Simulation summary

Task: estimate the r²SCAN result for Sr2Cs3Cl7 (I4/mmm).
Answer: optical dielectric constant calculated with r2SCAN 2.40

Q: What does r²SCAN give for CsP3O8 (P1)?
A: The optical dielectric constant calculated with r2SCAN is 2.25.

Q: What does r²SCAN give for Pd2SeS3 (P1)?
A: The optical dielectric constant calculated with r2SCAN is 12.02.

Q: What does r²SCAN give for PbSiSe3 (P2_1/c)?
A: The optical dielectric constant calculated with r2SCAN is 7.41.

Task: estimate the r²SCAN result for TlCs2AsCl6 (Fm-3m).
Answer: optical dielectric constant calculated with r2SCAN 4.55

Q: What does r²SCAN give for calcium selenate (I4_1/a)?
A: The optical dielectric constant calculated with r2SCAN is 3.11.

Q: What does r²SCAN give for CuLiO (I4/mmm)?
A: The optical dielectric constant calculated with r2SCAN is 5.36.

Q: What does r²SCAN give for SrHPO4 (P1)?
A: The optical dielectric constant calculated with r2SCAN is 2.63.

Task: estimate the r²SCAN result for CaSr2F6 (Immm).
Answer: optical dielectric constant calculated with r2SCAN 2.17

Q: What does r²SCAN give for La2PCl3 (Pn-3m)?
A: The optical dielectric constant calculated with r2SCAN is 6.73.

Q: What does r²SCAN give for K2BeS2O8 (C2)?
A: The optical dielectric constant calculated with r2SCAN is 2.18.

Task: estimate the r²SCAN result for BaSeO3 (P21/m).
Answer: optical dielectric constant calculated with r2SCAN 3.15

Task: estimate the r²SCAN result for Hf2ZrO6 (P42/nmc).
Answer: optical dielectric constant calculated with r2SCAN 4.85

Task: estimate the r²SCAN result for CuRb3C4 (P6_3/mmc).
Answer: optical dielectric constant calculated with r2SCAN 2.85

Q: What does r²SCAN give for AgTlTeO3 (Iba2)?
A: The optical dielectric constant calculated with r2SCAN is 5.42.

Q: What does r²SCAN give for mercury dibromide (Pnma)?
A: The optical dielectric constant calculated with r2SCAN is 4.17.